| Crystal | Symmetry | Theory | Result |
|---|---|---|---|
| CsHSO4 | P21 | an optimally tuned hybrid (PBE-based, with a spin-orbit correction) | calculated band gap indirectness (E_dir − E_g) from the optimally tuned hybrid 0.00 eV |
| trigonal KAu3S2 | P-3m1 | an optimally tuned hybrid (PBE-based, with a spin-orbit correction) | calculated band gap indirectness (E_dir − E_g) from the optimally tuned hybrid 0.50 eV |
| triclinic ZnSO4 | P-1 | an optimally tuned hybrid (PBE-based, with a spin-orbit correction) | calculated band gap indirectness (E_dir − E_g) from the optimally tuned hybrid 0.00 eV |
| Hg2SiO4 | P42/n | an optimally tuned hybrid (PBE-based, with a spin-orbit correction) | calculated band gap indirectness (E_dir − E_g) from the optimally tuned hybrid 0.20 eV |
| rhombohedral Bi2MgTiO6 | R3 | an optimally tuned hybrid (PBE-based, with a spin-orbit correction) | calculated band gap indirectness (E_dir − E_g) from the optimally tuned hybrid 0.08 eV |
| Ba2ZnWO6 | Fm-3m | an optimally tuned hybrid (PBE-based, with a spin-orbit correction) | calculated band gap indirectness (E_dir − E_g) from the optimally tuned hybrid 0.11 eV |
| trigonal TlB2F7 | P31 | an optimally tuned hybrid (PBE-based, with a spin-orbit correction) | calculated band gap indirectness (E_dir − E_g) from the optimally tuned hybrid 0.10 eV |
| monoclinic Rb2NaVO4 | P21/m | an optimally tuned hybrid (PBE-based, with a spin-orbit correction) | calculated band gap indirectness (E_dir − E_g) from the optimally tuned hybrid 0.12 eV |
| NaCl-type CaSe | - | an optimally tuned hybrid (PBE-based, with a spin-orbit correction) | calculated band gap indirectness (E_dir − E_g) from the optimally tuned hybrid 1.12 eV |
| tetragonal AcTaO4 | I41/a | an optimally tuned hybrid (PBE-based, with a spin-orbit correction) | calculated band gap indirectness (E_dir − E_g) from the optimally tuned hybrid 0.02 eV |
| LiAu2Cl3 | C2221 | an optimally tuned hybrid (PBE-based, with a spin-orbit correction) | calculated band gap indirectness (E_dir − E_g) from the optimally tuned hybrid 0.00 eV |
| tetragonal CsScS2 | I-42d | an optimally tuned hybrid (PBE-based, with a spin-orbit correction) | calculated band gap indirectness (E_dir − E_g) from the optimally tuned hybrid 0.00 eV |
| monoclinic ordered Sr0.5Ca0.5SiN2 | P21 | an optimally tuned hybrid (PBE-based, with a spin-orbit correction) | calculated band gap indirectness (E_dir − E_g) from the optimally tuned hybrid 0.25 eV |
| geikielite (MgTiO3) | - | an optimally tuned hybrid (PBE-based) | calculated band gap indirectness (E_dir − E_g) from the optimally tuned hybrid 0.02 eV; optimally tuned α_SR 25.3 %; spread of the WF selected for tuning 1.00 Å² |
| orthorhombic LiAlPoTe | I212121 | an optimally tuned hybrid (PBE-based, with a spin-orbit correction) | calculated band gap indirectness (E_dir − E_g) from the optimally tuned hybrid 0.00 eV |
| double perovskite La2MgSnO6 | - | an optimally tuned hybrid (PBE-based, with a spin-orbit correction) | calculated band gap indirectness (E_dir − E_g) from the optimally tuned hybrid 0.21 eV |